Computed values

Calculations on half-Heusler TiCoSn with r2SCAN+rVV10 (remark: in its own antiferromagnetic order) yield a magnetic moment per atom of 0.0 μB/atom. In the lab, it shows a saturation moment per atom of 0.119 μB (C1_b half-Heusler).
Calculations on Cr2SiO4 [Fddd] with vdW-DF3-opt2 (remark: in its own antiferromagnetic order) yield a magnetic moment per atom of 0.0 μB/atom.
Calculations on filled skutterudite CaFe₄Sb₁₂ with DFT-LDA yield a magnetic moment per atom of 0.1 μB/atom.
Calculations on stannite-type CCoTS with OFR2 (remark: in its own antiferromagnetic order) yield a magnetic moment per atom of 0.0 μB/atom.
Calculations on B1 cerium mononitride with OFR2 yield a magnetic moment per atom of 0.3 μB/atom.
Calculations on berthierite (FeSb₂S₄) with revPBE (remark: it relaxed far from the starting structure; in its own antiferromagnetic order) yield a magnetic moment per atom of 0.0 μB/atom.
Calculations on CsGdZnTe₃ [No. 63] with revPBE+D3 (remark: in its own antiferromagnetic order) yield a magnetic moment per atom of 0.0 μB/atom.
With r2SCAN0, we obtain for lutetium nickel borocarbide [No. 139] a magnetic moment per atom of 0.1 μB/atom.
Calculations on spinel manganese thiochromite with LAK yield a magnetic moment per atom of 0.9 μB/atom. Measurements on it find a saturation moment per atom of 0.181 μB (spinel, 4.2 K, at 10 kOe).
Calculations on orthorhombic perovskite sodium manganese trifluoride with LAK (remark: in its own antiferromagnetic order) yield a magnetic moment per atom of 0.0 μB/atom.
Calculations on L12 TaRh₃ with r2SCAN+D3 yield a magnetic moment per atom of 0.0 μB/atom.
Calculations on calcite-type ferric borate with optB86b-vdW (remark: in its own antiferromagnetic order) yield a magnetic moment per atom of 0.0 μB/atom.
With BEEF-vdW, we obtain for Nb5Ge3 [I4/mcm] a magnetic moment per atom of 0.0 μB/atom.
With HSEsol, we obtain for alpha-NiS [P63/mmc] (remark: in its own antiferromagnetic order) a magnetic moment per atom of 0.0 μB/atom.
Calculations on GdPd [No. 63] with revPBE (remark: in its own antiferromagnetic order) yield a magnetic moment per atom of 0.0 μB/atom.
With r2SCAN+D4, we obtain for B2 TiCo [Pm-3m] a magnetic moment per atom of 0.4 μB/atom.